Formula & Space group & Functional & Remark & Result \\
\hline
CsZnNpTe3 & #63 & HSE06 & - & calculated least direct gap 1.57 eV \\
hexagonal antiperovskite Ba$_3$SbN & - & HSE06 & - & calculated band gap 1.43 eV \\
Ag(NO3)2 & C2/c & r2SCAN+rVV10 & - & field gradient Vzz (Ag) -6.40 ×10²¹ V/m²; field gradient's asymmetry (Ag) 0.01; field gradient Vzz (N) 1.05 ×10²¹ V/m²; field gradient's asymmetry (N) 0.72; quadrupole coupling size (N) 0.521 MHz; highest NQR line (N) 0.484 MHz \\
Sc12Ni6Pt & Im-3 & r2SCAN & - & formation energy -0.42 eV per atom \\
MgGa4Al & P-6m2 & r2SCAN & - & interband ε2 (3 eV) 15; interband ε2 (5 eV) 2.6 \\
CuAu6Sn & C2/m & r2SCAN & - & resistivity times mean free path along worst axis 18.1 ×10⁻¹⁶ Ω m² \\
KAsH2 & Pmmn & r2SCAN & - & field gradient Vzz (K) 0.65 ×10²¹ V/m²; field gradient's asymmetry (K) 0.95; quadrupole coupling size (K) 0.942 MHz; highest NQR line (K) 0.537 MHz; field gradient Vzz (As) -31.9 ×10²¹ V/m²; field gradient's asymmetry (As) 0.62 \\
orthorhombic ordered PtSn$_{0.5}$Si$_{0.5}$ & Pmmn & r2SCAN & - & formation energy -0.62 eV per atom \\
monoclinic SrCd(SeO$_3$)$_2$ & P2$_1$/c & r2SCAN & - & field gradient Vzz (Sr) 3.76 ×10²¹ V/m²; field gradient's asymmetry (Sr) 0.59; quadrupole coupling size (Sr) 27.8 MHz; highest NQR line (Sr) 4.49 MHz; field gradient Vzz (Cd) 5.84 ×10²¹ V/m²; field gradient's asymmetry (Cd) 0.51 \\
CaIrAlSi2 & I-4m2 & r2SCAN & - & resistivity times mean free path along worst axis 31.7 ×10⁻¹⁶ Ω m² \\
rhombohedral Ba$_3$Te$_2$ & R$\bar{3}$m & r2SCAN+rVV10 & - & plasma frequency 0.75 eV; rms Fermi velocity 1.75 ×10⁵ m/s; resistivity times mean free path 176 ×10⁻¹⁶ Ω m²; lowest plasma frequency 0.62 eV; highest plasma frequency 0.81 eV; resistivity times mean free path along best axis 141 ×10⁻¹⁶ Ω m² \\
rhombohedral La$_6$AmO$_{12}$ & R$\bar{3}$ & r2SCAN & - & electrons per atom (filled shells, Am 5f) 5.7; band centre from the valence band top (filled shells, Am 5f) -1.57 eV; electrons per atom (filled shells, O 2p) 4.7; band centre from the valence band top (filled shells, O 2p) -1.64 eV \\
triclinic C$_8$H$_{16}$Cl$_3$N$_4$S$_2$Sb & P$\bar{1}$ & r2SCAN+rVV10 & - & calculated least direct gap with spin-orbit coupling 3.14 eV \\
monoclinic AuRhSe$_4$ & P2/m & r2SCAN & - & interband ε2 (0.5 eV) 0.00; interband ε2 (0.75 eV) 1.1; interband ε2 (1 eV) 6.6; interband ε2 (1.25 eV) 11; interband ε2 (1.5 eV) 17; interband ε2 (2 eV) 20 \\
Pd2AgAu5 & Pbam & r2SCAN & - & electrons per atom (filled shells, Pd 4d) 9.5; band centre from the Fermi level (filled shells, Pd 4d) -2.00 eV; electrons per atom (filled shells, Ag 4d) 9.9; band centre from the Fermi level (filled shells, Ag 4d) -4.33 eV; electrons per atom (filled shells, Au 5d) 9.8; band centre from the Fermi level (filled shells, Au 5d) -4.08 eV \\
Ta3MnAl2C & Fd-3m & r2SCAN & - & mean Bader basin volume (Ta) 15.4 Å³; mean Bader basin volume (Mn) 19.3 Å³; mean Bader basin volume (Al) 11.0 Å³; mean Bader basin volume (C) 11.4 Å³ \\
orthorhombic Sc$_6$AgTe$_2$ & Pnma & r2SCAN & - & elastic constant (C11) 124 GPa; elastic constant (C12) 56.2 GPa; elastic constant (C13) 43.0 GPa; elastic constant (C22) 104 GPa; elastic constant (C23) 46.3 GPa; elastic constant (C33) 125 GPa \\
Ag2NiCl6 & Pnnm & r2SCAN+U & - & largest spin moment within a sphere 1.66 μB; mean spin splitting in the top 1 eV of filled states 0.043 eV; mean spin splitting in the bottom 1 eV of empty states 0.047 eV; largest spin polarisation of a current 6 %; best other order less best altermagnet 4.9 meV per magnetic atom \\
La3AgGa & Cmcm & r2SCAN & - & states at the Fermi level per eV per atom of its element (La 5d) 1.02; states at the Fermi level per eV per atom of its element (La 4f) 0.10; states at the Fermi level per eV per atom of its element (Ag 4d) 0.083; states at the Fermi level per eV per atom of its element (Ga 4s) 0.023; states at the Fermi level per eV per atom of its element (Ga 4p) 0.48 \\
Zr2Co3Ge2 & R3m & r2SCAN & - & nearest neighbours (Zr–Co) 2.51 Å; nearest neighbours (Co–Ge) 2.53 Å \\
Y6As2Te3S & C2/m & r2SCAN+rVV10 & metallic, and in good metals electrons carry most of the heat & bulk over shear modulus 1.61; longitudinal sound speed 4.90 km/s; transverse sound speed 2.86 km/s; mean sound speed 3.17 km/s; Debye temperature 318 K; minimum lattice thermal conductivity 0.67 W/(m K) \\
rhombohedral BaNpCl$_6$ & R$\bar{3}$ & r2SCAN+U & - & nearest neighbours (Np–Cl) 2.62 Å; nearest neighbours (Ba–Cl) 3.10 Å \\
TiNb2Rh9 & P4/mmm & r2SCAN & - & states at the Fermi level per eV per atom of its element (Ti 3d) 0.35; states at the Fermi level per eV per atom of its element (Nb 4d) 0.30; states at the Fermi level per eV per atom of its element (Rh 4d) 0.51 \\
hexagonal Y$_2$VRu$_3$ & P6$_3$/mmc & r2SCAN & - & interband ε2 (3 eV) 19; interband ε2 (5 eV) 8.4 \\